* α-VSO₅, neutral Va_{O} center (1-fold site), 28-atom cell: HSE (remark: doubtful) calculated largest gap near E_F 2.117 eV
* monoclinic HfO2 (space group P21/c), (001) surface, 5.2 Å film: r²SCAN (remark: doubtful: the cells may differ in a second way, such as a distortion that only some of them made, so their differences needn't come from the stated change) electron affinity (EA) 2.65 eV; vs observed: HfO2 (phase not stated): electron affinity = 2.5 eV